vdW-DF3-opt2 run on AlIn5As3Sb3 [P3m1, no. 156] finished: formation energy = -0.14 eV per atom
hybrid DFT (HSE06) run on SnCoFeMn [Pmmm, no. 47] (remark: doubtful: it relaxed to a cell whose proportions differ from the given one's by over 8%) finished: formation energy = -0.14 eV per atom
DFT (LDA) run on Al2Ni3Ca [P6/mmm, no. 191] finished: formation energy = -0.52 eV per atom
DFT-PBEsol run on ScAl2YO6 [P1, no. 1] finished: formation energy = -3.19 eV per atom